amorphous SiO2 with 4.1 OH per nm², reaction O-H* + MoCl5 → O-MoCl4* + HCl at a full inhibitor layer of trimethoxy(propyl)silane (bound by Si(nPr)(OMe)3 + H* → SiC5H13O2* + CH4O; 2.8 per nm²), less one molecule per cell,, 1.45 nm² cell, gas at 10 Pa by transition-state theory on HSE06-D3(BJ)//r²SCAN+rVV10 (remark: not checked against measurements; one patch of a glass that a learned potential made; the slab has a lower form; with estimated vibrations) => Arrhenius activation energy of the surface reaction starting from the adsorbed state at 400 °C 1.06 eV, decadic logarithm of the rate coefficient in s⁻¹ for reaction out of the adsorbed state at 400 °C 5.2, log10 of the reverse rate constant in s⁻¹ at 400 °C 9.1, log10 γ (γ = reaction probability per collision) at 400 °C -4.0